First-principles data

Formula & Space group & Case & Method & Remark & Result \\
\hline
InGaSe2 & - & Si substituting for Ga in a sheet, 1 in 9 & DFT (PBEsol) & doubtful & total spin magnetic moment of the cell 0.495 Bohr magnetons; maximum spin magnetic moment on a single atom 0.028 Bohr magnetons \\
ordered In$_{0.25}$Ga$_{0.75}$Se & - & Hg substitutional on In in a sheet, 1 out of 4 & r2SCAN meta-GGA & - & total spin magnetic moment of the cell 1 Bohr magnetons; maximum spin magnetic moment on a single atom 0.076 Bohr magnetons \\
rutile-type nickel(II) fluoride & - & neutral interstitial H, 24-atom host supercell & DFT (PBEsol) & doubtful & total spin magnetic moment of the cell 0.432 Bohr magnetons; maximum spin magnetic moment on a single atom 1.561 Bohr magnetons \\
Hf$_3$Si$_3$N$_8$ & R3, No. 146 & C substitutional on N (next to 3 Si), 1 out of 16 & DFT (PBEsol) & - & total spin magnetic moment of the cell 0.999 Bohr magnetons; maximum spin magnetic moment on a single atom 0.341 Bohr magnetons \\
HfSiC$_2$ & R3m, No. 160 & neutral Si-site vacancy, 28-atom host supercell & DFT (PBEsol) & doubtful: the moment doesn't fit the electron count, so bands are partly filled on this k-mesh & total spin magnetic moment of the cell 0.628 Bohr magnetons; maximum spin magnetic moment on a single atom 0.083 Bohr magnetons \\
lanthanum tantalate & C2/c, No. 15 & neutral interstitial Li, 24-atom host supercell & DFT-LDA & doubtful & total spin magnetic moment of the cell 0.000 Bohr magnetons; maximum spin magnetic moment on a single atom 0.000 Bohr magnetons \\
double perovskite strontium nickel molybdate & I4/m, No. 87 & In substitutional on Ni, 1 out of 4 & rev-vdW-DF2 & - & total spin magnetic moment of the cell 5.001 Bohr magnetons; maximum spin magnetic moment on a single atom 1.436 Bohr magnetons \\
calcite-type GaBO3 & R-3c & Zn substituting for B, 1 in 8 & r2SCAN+rVV10 & - & total spin magnetic moment of the cell 1 Bohr magnetons; maximum spin magnetic moment on a single atom 0.190 Bohr magnetons \\
GdYPt$_2$Bi$_2$ & R3m, No. 160 & Sr substitutional on Y, 1 out of 4 & LAK & doubtful & total spin magnetic moment of the cell 28.33 Bohr magnetons; maximum spin magnetic moment on a single atom 6.790 Bohr magnetons \\
zinc-blende germanium carbide & F-43m, No. 216 & N substitutional on C, 1 out of 16 & DFT (PBE) & doubtful & total spin magnetic moment of the cell 0.267 Bohr magnetons; maximum spin magnetic moment on a single atom 0.003 Bohr magnetons \\
bismuth tribromide & P-31m, No. 162 & Te substitutional on Br, doped with 8.33% tellurium & DFT-LDA & - & total spin magnetic moment of the cell 1 Bohr magnetons; maximum spin magnetic moment on a single atom 0.677 Bohr magnetons \\
Si5GeN8 & Cc & B substituting for Si (site 2 of 5), 1 in 10 & DFT (PBEsol) & doubtful: the moment doesn't fit the electron count, so bands are partly filled on this k-mesh & total spin magnetic moment of the cell 0.516 Bohr magnetons; maximum spin magnetic moment on a single atom 0.158 Bohr magnetons \\
Na$_6$Cl$_5$Br & P2/m, No. 10 & Cd substitutional on Na (site 1 of 4), 1 out of 12 & r2SCAN meta-GGA & - & total spin magnetic moment of the cell 1 Bohr magnetons; maximum spin magnetic moment on a single atom 0.368 Bohr magnetons \\
MnTaSe$_2$Te$_2$ & P-6m2, No. 187 & Pb substitutional on Mn, 1 out of 4 & rVV10 & not the ground state; doubtful & total spin magnetic moment of the cell 7.547 Bohr magnetons \\
wurtzite gallium(III) phosphide & P6$_3$mc, No. 186 & neutral Ga-site vacancy, biaxial ε$_∥$ = -1.5% on (0001), 36 atoms/cell & DFT (PBE) & doubtful & total spin magnetic moment of the cell 0.264 Bohr magnetons; maximum spin magnetic moment on a single atom 0.036 Bohr magnetons \\
AlInGa2O6 & R3 & Cd substituting for Al, 1 in 4 & r2SCAN meta-GGA & - & total spin magnetic moment of the cell 1 Bohr magnetons; maximum spin magnetic moment on a single atom 0.132 Bohr magnetons \\
GeSi$_2$N$_4$ & P2$_1$/m, No. 11 & neutral Si-site vacancy (site 1 of 2), 28-atom host supercell & SCAN & doubtful & total spin magnetic moment of the cell 4 Bohr magnetons \\
rhombohedral aluminium carbide & R-3m, No. 166 & Ge substitutional on Al (site 1 of 2), 1 out of 16 & HSE06 hybrid DFT & doubtful & total spin magnetic moment of the cell 0.000 Bohr magnetons; maximum spin magnetic moment on a single atom 0.000 Bohr magnetons \\
ordered Ge$_{1.5}$Sn$_{1.5}$N$_4$ & Pm, No. 6 & Al substitutional on Ge (site 1 of 3), 1 out of 6 & rev-vdW-DF2 & doubtful & total spin magnetic moment of the cell 0.011 Bohr magnetons; maximum spin magnetic moment on a single atom 0.001 Bohr magnetons \\
wurtzite zinc sulphide & P6$_3$mc, No. 186 & Fe substitutional on Zn, doped with 5.56% iron & DFT (PBE) & - & total spin magnetic moment of the cell 4 Bohr magnetons; maximum spin magnetic moment on a single atom 3.265 Bohr magnetons \\
wurtzite cadmium sulphide & P6$_3$mc, No. 186 & neutral Cd-site vacancy, 36-atom host supercell & DFT (PBE) & doubtful: the moment doesn't fit the electron count, so bands are partly filled on this k-mesh & total spin magnetic moment of the cell 1.25 Bohr magnetons; maximum spin magnetic moment on a single atom 0.135 Bohr magnetons \\
Zn$_2$GaAl$_3$O$_8$ & R-3m, No. 166 & neutral Zn-on-Al antisite, 28-atom host supercell & DFT (PBE) & - & total spin magnetic moment of the cell 1 Bohr magnetons; maximum spin magnetic moment on a single atom 0.144 Bohr magnetons \\
ordered In0.5Ga0.5AlO3 & R3 & N dopant on an O site (NO) (site 1 of 2), 8.33% N-doped & DFT (PBEsol) & - & total spin magnetic moment of the cell 1 Bohr magnetons; maximum spin magnetic moment on a single atom 0.484 Bohr magnetons \\
ordered MoS$_{0.5}$Te$_{1.5}$ & Imm2, No. 44 & Bi substitutional on Te (site 3 of 3), doped with 16.7% bismuth & r2SCAN+rVV10 & doubtful & total spin magnetic moment of the cell 0.445 Bohr magnetons; maximum spin magnetic moment on a single atom 0.340 Bohr magnetons \\